hexagonal MoP4Ta2W (P-6m2) / r2SCAN meta-GGA / lattice constant a: 3.274 Å / lattice constant c: 13.00 Å / density: 10.54 g/cm³ / mean distance to the nearest neighbour: 2.479 Å
monoclinic C4Ca3Mn (C2/m) / HSEsol / volume: 15.6 Å³ per atom
hexagonal B6Nb2Zn (P6/mmm) / r2SCAN+rVV10 / formation energy: -0.37 eV per atom
monoclinic Ga2O7Si2 (C2/m) / SevenNet-0 (machine-learned potential) / lowest optical phonon at the zone centre (negative if imaginary): 79.94 cm⁻¹